Simulation summary

CuPdLiSi in F-43m, no. 216 / r2SCAN / energy above competing phases: 25 meV/atom